Calculated properties

r2SCAN + Landauer transport predicts that the Σ21 (111) twist grain boundary in fluorite NiSi2 (remark: this method missed its lab check on pure metals' clean boundaries) has a specific resistance (resistance × area) of 3.64 fΩ m², a mean electron reflection probability of 67.5 % and a G/A (Landauer) of 0.1856 ×10¹⁵ S/m². r2SCAN + Landauer transport predicts that the fcc-Cu(111)/hcp-Ru(0001) heterointerface (mean of 3 small samples, listed from the bottom up, matched at 13:12 surface cells, strained by up to 1.4%, each crystal's close-packed rows turned from the last one's by 16°, with about 25% of the atoms exchanged at random between the two interfacial planes) (remark: this method missed its lab check on sharp joins of pure metals; the mixing is imposed, and needn't be stable) has a specific resistance (resistance × area) of 0.903 fΩ m². LAK + Landauer transport gives the D023 Al3Zr(114) / 7.7 Cl atoms per nm² / D023 Al3Zr(114) junction (listed from the bottom up, close-packed rows parallel, the two leads twinned) (remark: the same calculation in r2SCAN missed its lab check on sharp joins of pure metals; an idealized interface; a lower structure may exist) a specific resistance (resistance × area) of 8.30 fΩ m², a mean electron reflection probability of 75.9 % and a G/A (Landauer) of 0.09148 ×10¹⁵ S/m². PBEsol + Landauer transport predicts that the extrinsic stacking fault on (1 1 1) with displacement vector 1/6[1 1 -2] on each of two planes in fcc Au (remark: the same calculation in r2SCAN missed its lab check) has a specific resistance (resistance × area) of 0.0471 fΩ m², a mean electron reflection probability of 3.80 % and a G/A (Landauer) of 0.8076 ×10¹⁵ S/m². LAK + Landauer transport gives the bcc niobium (110)/(114) grain boundary (Σ3, asymmetric tilt about [1-10]) (remark: the same calculation in r2SCAN missed its lab check) a specific resistance (resistance × area) of 0.574 fΩ m², a mean electron reflectance with the (110) grain as the incident side of 50.8 %, a mean electron reflectance with the (114) grain as the incident side of 52.6 % and a G/A (Landauer) of 0.9016 ×10¹⁵ S/m². r2SCAN + Landauer transport gives the (101) twin boundary in MnP-type NiSi (remark: this method missed its lab check on pure metals' clean boundaries; a lower structure may exist) a specific resistance (resistance × area) of 1.64 fΩ m², a mean electron reflection probability of 50.6 % and a G/A (Landauer) of 0.3084 ×10¹⁵ S/m². r2SCAN + Landauer transport gives the Σ9 (221)[1-10] symmetric tilt grain boundary in CsCl-type IrAl (remark: this method missed its lab check on pure metals' clean boundaries; may not be converged) a specific resistance (resistance × area) of 5.27 fΩ m², a mean electron reflection probability of 62.0 % and a G/A (Landauer) of 0.1176 ×10¹⁵ S/m². r2SCAN + Landauer transport gives the Σ25 (430)[001] symmetric tilt grain boundary in fluorite CoSi2 (remark: this method missed its lab check on pure metals' clean boundaries; a lower structure may exist; may depend on the cell's size; its magnetic state is unsure) a specific resistance (resistance × area) of 1.40 fΩ m², a mean electron reflection probability of 52.9 % and a G/A (Landauer) of 0.3765 ×10¹⁵ S/m². PBEsol + Landauer transport predicts that the bcc Mo(110) / R-3m CaSi2(11-20) junction (bottom-to-top order, 10:1 surface-cell match, maximum strain 1.4%, 1° twist between close-packed rows of successive crystals) (remark: the same calculation in r2SCAN missed its lab check on sharp joins of pure metals; an idealized interface; sensitive to the cell, as the crystal has few channels) has a specific resistance (resistance × area) of 6.47 fΩ m², a mean reflection coefficient for electrons arriving from the bottom Mo layer of 91.3 %, a mean electron reflection probability for incidence from the upper CaSi2 of 46.0 % and a G/A (Landauer) of 0.1061 ×10¹⁵ S/m². r2SCAN + Landauer transport predicts that the Σ11 (110) twist grain boundary in fcc Al (remark: this method missed its lab check) has a specific resistance (resistance × area) of 0.443 fΩ m², a mean electron reflection probability of 37.7 % and a G/A (Landauer) of 0.8514 ×10¹⁵ S/m². PBEsol + SOC + Landauer transport predicts that the Ir2Si-terminated MnP-type IrSi(101) / 4 atomic planes of hcp Ru(0001) / Ir2Si-terminated MnP-type IrSi(101) junction (bottom electrode first and aligned with the top one, 3:12:3 matched surface cells, up to 2.8% strain, close-packed rows parallel) (remark: the same calculation in r2SCAN missed its lab check on sharp joins of pure metals; an idealized interface; may not be converged; a lower structure may exist) has a specific resistance (resistance × area) of 10.2 fΩ m², a mean electron reflection probability of 69.8 % and a G/A (Landauer) of 0.06876 ×10¹⁵ S/m². r2SCAN + Landauer transport predicts that the asymmetric 22.6° grain boundary (13 -11 3)/(7 13 -9) (Σ13) in CsCl-type NiAl (remark: this method missed its lab check on pure metals' clean boundaries) has a specific resistance (resistance × area) of 0.650 fΩ m², a mean electron reflectance with the (13 -11 3) grain as the incident side of 40.1 %, a mean electron reflectance with the (7 13 -9) grain as the incident side of 41.1 % and a G/A (Landauer) of 0.6248 ×10¹⁵ S/m².